Calculated properties

the H2SO4-assisted Si-O hydrolysis step in aqueous etching of SiO2 (modeled by the Si(OH)3-OSiH3 cluster) (3 further explicit waters, etchant at 1 mol/L, its parts already together, associative path) was studied in LC-ωPBE-D3(BJ)/SMD//B3LYP-D4 (remark: this method missed its lab check; the change with temperature is unreliable), where its log10 of the Eyring rate per bond in s⁻¹ (80 °C, 1 mol/L of preassociated etchant) equals 0.2 and its log10 of the Eyring rate per bond in s⁻¹ (160 °C, 1 mol/L of preassociated etchant) equals 0.7.

Si–O bond cleavage in Si(OSiH3)3-OH (SiO2 cluster model) by HF with H3PO4 in aqueous solution (3 further explicit waters, etchant at 1 mol/L, its parts already together, associative path) was studied in LC-ωPBE-D3(BJ)/SMD//B3LYP-D4 (remark: this method missed its lab check; the change with temperature is unreliable), where its log10 of the Eyring rate per bond in s⁻¹ (80 °C, 1 mol/L of preassociated etchant) equals 2.9 and its log10 of the Eyring rate per bond in s⁻¹ (160 °C, 1 mol/L of preassociated etchant) equals 2.7.

the aqueous cleavage of the Si-O bond of Si(CH3)2F-OSiH3 (a cluster model of a low-k organosilicate) by F⁻ (3 further explicit waters, etchant at 1 mol/L, associative path) was studied in DLPNO-CCSD(T)/CBS//B3LYP-D4 plus ωB97M-V/SMD solvation (remark: this method missed its lab check; the change with temperature is unreliable), where its log10 of the Eyring rate per bond in s⁻¹ (80 °C, 1 mol/L of etchant) equals 0.0.

Within r2SCAN-D4/SMD//B3LYP-D4, hydrolysis of the Sc–O bond in the Sc2O3 cluster model ScF2(H2O)-OSc(OH)2(H2O) by H2O in aqueous solution (3 further explicit waters, in pure water, hydrolysis) (remark: this method missed its lab check; the change with temperature is unreliable; the metal has fewer neighbors than in many solids, so may react far more easily than its film; the metal may hold too few waters; ωB97M-V's barriers on metals are below measured ones; forms with a further bridge, which can be much lower, were left out) is found to have a log10 of the Eyring rate per bond in s⁻¹ (80 °C, in pure water) of 5.4 and a log10 of the Eyring rate per bond in s⁻¹ (160 °C, in pure water) of 6.6.

the NH3-assisted Si-O hydrolysis step in aqueous etching of SiO2 (modeled by the Si(OH)F2-OSiH3 cluster) (3 further explicit waters, etchant at 1 mol/L, associative path) was studied in LC-ωPBE-D3(BJ)/SMD//B3LYP-D4 (remark: this method missed its lab check; the change with temperature is unreliable), where its log10 of the Eyring rate per bond in s⁻¹ (80 °C, 1 mol/L of etchant) equals 3.2.

Within LC-ωPBE-D3(BJ)/SMD//B3LYP-D4, the aqueous cleavage of the Si-N bond of SiH3-NHSiH3 (a cluster model of hydrogen-rich nitride or polysilazane) by water (helped by H3PO4) (3 further explicit waters, etchant at 1 mol/L, associative path) (remark: this method missed its lab check; the change with temperature is unreliable; ωB97M-V's Si-N barriers are far below those from measured etch rates) is found to have a log10 of the Eyring rate per bond in s⁻¹ (80 °C, 1 mol/L of etchant) of 4.1 and a log10 of the Eyring rate per bond in s⁻¹ (160 °C, 1 mol/L of etchant) of 4.1.

Within r2SCAN-D4/SMD//B3LYP-D4, Si–Ge bond cleavage in SiH(OH)2-GeH3 (a cluster model of SiGe) by F⁻ in aqueous solution (3 further explicit waters, etchant at 1 mol/L, associative path) (remark: this method missed its lab check; the change with temperature is unreliable; ωB97M-V's barriers for Ge and SiGe are far above those from measured etch rates) is found to have a log10 of the Eyring rate per bond in s⁻¹ (80 °C, 1 mol/L of etchant) of 5.8.

Within ωB97M-V/C-PCM//B3LYP-D4, the SiH(GeH3)2-SiH3/H2O etch reaction (SiGe cluster model, Si-Si bond breaking, aqueous) (3 further explicit waters, in pure water, direct path with no adduct) (remark: this method missed its lab check; the change with temperature is unreliable) is found to have a log10 of the Eyring rate per bond in s⁻¹ (80 °C, in pure water) of -12.0 and a log10 of the Eyring rate per bond in s⁻¹ (160 °C, in pure water) of -8.8.

Within ωB97M-V/C-PCM//B3LYP-D4, the Si–N bond-breaking reaction between HF and SiF3-NH2 (silicon nitride in the cluster approximation) under aqueous conditions (3 further explicit waters, etchant at 1 mol/L, associative path) (remark: this method missed its lab check; the change with temperature is unreliable; ωB97M-V's Si-N barriers are far below those from measured etch rates) is found to have a log10 of the Eyring rate per bond in s⁻¹ (80 °C, 1 mol/L of etchant) of 1.6.

the aqueous cleavage of the Si-O bond of SiF2-O in the ring SiF2O(SiH2O)3 (a cluster model of SiO2) by HF (3 further explicit waters, etchant at 1 mol/L, associative path) was studied in r2SCAN-D4/SMD//B3LYP-D4 (remark: this method missed its lab check; the change with temperature is unreliable), where its log10 of the Eyring rate per bond in s⁻¹ (80 °C, 1 mol/L of etchant) equals 5.4.

the oxidation of the Si–Ge bond in the SiGe cluster model Si(GeH3)3-GeH3 by HO2⁻ in water (3 further explicit waters, etchant at 1 mol/L, multistep oxidation) was studied in LC-ωPBE-D3(BJ)/SMD//B3LYP-D4 (remark: this method missed its lab check; the change with temperature is unreliable; ωB97M-V's barriers for Ge and SiGe are far above those from measured etch rates), where its log10 of the Eyring rate per bond in s⁻¹ (80 °C, 1 mol/L of etchant) equals -3.7.

Within LC-ωPBE-D3(BJ)/SMD//B3LYP-D4, the aqueous cleavage of the Si-O bond of Si(OH)3-OCH3 (a cluster model of deposited SiO2) by HF2⁻ (3 further explicit waters, etchant at 1 mol/L, associative path) (remark: this method missed its lab check; the change with temperature is unreliable) is found to have a log10 of the Eyring rate per bond in s⁻¹ (80 °C, 1 mol/L of etchant) of 2.4.

the wet-etch step in which aqueous HF2⁻ breaks the Si(OH)2-Si bond on a Si(100)-like edge of the H-capped Si10 cage (3 further explicit waters, etchant at 1 mol/L, associative path) was studied in ωB97M-V/C-PCM//B3LYP-D4 (remark: this method missed its lab check; the change with temperature is unreliable), where its log10 of the Eyring rate per bond in s⁻¹ (80 °C, 1 mol/L of etchant) equals 3.5.

the aqueous cleavage of the Sc-N bond of Sc(OH)2(H2O)-NHSc(OH)2(H2O) (a cluster model of ScN) by F⁻ (3 further explicit waters, etchant at 1 mol/L, a path on which the metal first binds the new group) was studied in ωB97M-V/C-PCM//B3LYP-D4 (remark: this method missed its lab check; the change with temperature is unreliable; the metal has fewer neighbors than in many solids, so may react far more easily than its film; the metal may hold too few waters; ωB97M-V's barriers on metals are below measured ones; forms with a further bridge, which can be much lower, were left out), where its log10 of the Eyring rate per bond in s⁻¹ (80 °C, 1 mol/L of etchant) equals 4.8.

Within PBE0-D3(BJ)/SMD//B3LYP-D4, the wet-chemical oxidation of the silicon–germanium bond in SiH(GeH3)(SiH3)–GeH3 (SiGe cluster model) by aqueous peracetic acid (3 further explicit waters, etchant at 1 mol/L, one-step oxidation) (remark: this method missed its lab check; the change with temperature is unreliable; ωB97M-V's barriers for Ge and SiGe are far above those from measured etch rates) is found to have a log10 of the Eyring rate per bond in s⁻¹ (80 °C, 1 mol/L of etchant) of -4.6.

Within PBE0-D3(BJ)/SMD//B3LYP-D4, the aqueous cleavage of the Ga-As bond of Ga(OH)2(H2O)-AsH2 (a cluster model of GaAs) by OH⁻ (4 further explicit waters, etchant at 1 mol/L, hydrolysis) (remark: this method missed its lab check; the change with temperature is unreliable; rough, as its top isn't a saddle; the metal has fewer neighbors than in many solids, so may react far more easily than its film; the metal may hold too few waters; ωB97M-V's barriers on metals are below measured ones) is found to have a log10 of the Eyring rate per bond in s⁻¹ (80 °C, 1 mol/L of etchant) of 0.7.